First-principles data

Crystal  Space group  System  Method  Result  measured
Cs2AgAlSb2  Ibam, No. 72  -  r2SCAN+rVV10  ρ_calc 5.31 g/cm³; signed distance to the hull of all other phases (positive above) 22 meV atom⁻¹; E_coh 2.81 eV atom⁻¹  -
Ru3Sn4Sb3  Im-3m, No. 229  (211) facet  DFT (r2SCAN)  work function 4.48 eV  -
InRh3S6  I41/amd, No. 141  -  r2SCAN+rVV10  bulk modulus 93 GPa  -
In2MoS2  P63/mmc, No. 194  -  vdW-DF-cx  net magnetic moment μ 0.00 μB per atom  -
Au2SnSb  P63/mmc, No. 194  -  DFT (r2SCAN)  ρ_calc 11.34 g/cm³; signed distance to the hull of all other phases (positive above) 29 meV atom⁻¹; E_coh 3.22 eV atom⁻¹; Fermi-level density of states 0.38 per eV per atom  -
aluminum nitride (AlN)  Pmn21, No. 31  -  DFT (r2SCAN)  ρ_calc 3.23 g/cm³; signed distance to the hull of all other phases (positive above) 19 meV atom⁻¹; E_coh 5.80 eV atom⁻¹  AlN (P63mc): cohesive energy 267.8 kcal/mol; AlN (cph, P63mc): density 3.27 g/cm³ (from lattice parameter)
SrRh3B2  P6/mmm, No. 191  -  DFT (r2SCAN)  volume 13.5 Å³ per atom  -
Sc4TiTaMo4C10  P2/m  -  DFT (r2SCAN)  shear modulus G 125 GPa; Young's modulus 324 GPa  -
MgIn2N2  R-3m, No. 166  -  hybrid DFT (HSE06)  density of states effective mass of holes calculated with the HSE06 hybrid functional 3.82 m_e; hole Fermi surface complexity factor (HSE06) 19.2; smallest principal hole effective mass (HSE06) 0.20 m_e; HSE06 hole effective mass along the heaviest direction 3.94 m_e; smallest HSE06-calculated vertical energy distance from the hole band to the next band near the VB edge 0.37 eV; assured Nv*K* for holes (HSE06) 19.2  -
NiMn(BO3)2  R-3  -  r2SCAN+U  shear modulus G 110 GPa; Young's modulus 274 GPa  -
FePt2TaO8  Immm, No. 71  (110) facet  r2SCAN+U  surface energy per unit area 1.60 J m⁻²  -
Mg2PdSb  Fm-3m, No. 225  -  DFT (r2SCAN)  volume 19.4 Å³ per atom  -
alpha-titanium nitride bromide  Pmmn, No. 59  (001) facet  r2SCAN+rVV10  surface energy per unit area 0.13 J m⁻²  -
BeAlAsTe  Pmn21, No. 31  -  DFT (r2SCAN)  κL along the highest-κ direction at 300 K (r2SCAN, BTE) 49.47 W m⁻¹ K⁻¹  -
Ho2Al  Pnma, No. 62  (101) facet  DFT (r2SCAN)  surface energy per unit area 1.23 J m⁻²  -
H12B3P2N  Amm2  -  hybrid DFT (HSE06)  calculated E_gap 6.13 eV  -